[r2SCAN+D3(BJ)] ZnTe (No. 164), neutral Zn self-interstitial (Zn_i), Zn-rich environment, 36 atoms per supercell (remark: doubtful): defect formation enthalpy ΔHf = 1.7 eV
[PBEsol] LaSc5Rh4 (P4/mmm), (110) surface, 9.1 Å film: electron work function = 3.7 eV
[HSE06] CdSiSb2, slab cut parallel to the (110) plane, ~9 Å thick, indexed on the ordered crystal's axes, outermost Sb replaced by Bi: theoretical energy band gap = 0.6 eV
[HSE12s] Ce4Cu3PtIn2 (No. 38) (remark: doubtful: it includes the strain energy of another functional's geometry): ΔH_mix relative to Ce2Pt2In (P4/mbm) and Ce2Cu2In (P4/mbm) = -21.25 meV per atom
[PET-MAD-S 1.6 (machine-learned potential)] Pt7Ag2 (0001) surface (No. 162), 20.7 Å thick: surface energy σ = 1.4 J/m2
[HSE06] SrAgIn (10-10) surface (No. 189), 13.5 Å thick: electron work function = 2.6 eV
[r2SCAN] CaPd12Sn3 (No. 123), substitutional Ga impurity at the Sn site (Ga_Sn) (site 2 of 2), 1/6 substitution: a-axis lattice constant = 4.026 Å, lattice constant c = 15.93 Å, mean distance between the dopant and its 12 nearest neighbours = 2.777 Å, relative change in volume per atom = -0.987 %
[HSE06] Ba3ZrTa2O9 (No. 123), neutral Ba vacancy (V_Ba) (site 1 of 2), supercell size: 30 atoms, reference: pure elements (remark: doubtful: it includes the strain energy of another functional's geometry): defect formation enthalpy ΔHf = 1.6 eV
[HSE06] Fe5Pt6Ni (No. 65): average DOS within approximately ±0.4 eV of the Fermi level = 0.313 states/eV per atom, spin polarisation in the vicinity of the Fermi level = -38.36 %, largest single-site spin moment (m_max) = 3.664 μ_B
[SevenNet-0+D3(BJ) (machine-learned potential)] Hf2ZrTi2S10 (No. 12): formation energy = -1.5 eV/atom
[r2SCAN] Ti6RuSi11 (No. 1), dopants close together: average DOS within approximately ±0.4 eV of the Fermi level = 0.452 states/eV per atom
[PET-MAD-S 1.6 (machine-learned potential)] V6WGe (No. 38), neutral Ge-on-vanadium antisite defect (Ge_V) (site 3 of 4), supercell size: 32 atoms, reference: pure elements: defect formation enthalpy ΔHf = 0.3 eV
[GFN1-xTB (tight binding)] SnZrNb2S8 (No. 10), neutral Nb self-interstitial (Nb_i), 24 atoms per supercell (remark: doubtful: it relaxed to a cell whose proportions differ from the given one's by over 8%): average DOS within approximately ±0.4 eV of the Fermi level = 0.891 states/eV per atom
[r2SCAN] monoclinic AlNbO4 (001) surface (No. 12), 12.3 Å thick: mean nearest-neighbour (NN) spacing = 1.859 Å, z_max − z_min of the slab's atomic positions = 10.78 Å, minimum distance between any two atoms = 1.788 Å
[r2SCAN] CsAgTeCl6 (11-20) surface (No. 149), 3.5 Å thick: theoretical energy band gap = 0.2 eV
[rev-vdW-DF2] Y2PtSi (010) surface (No. 38), 4.0 Å thick: E_vac − E_CBM = 2.4 eV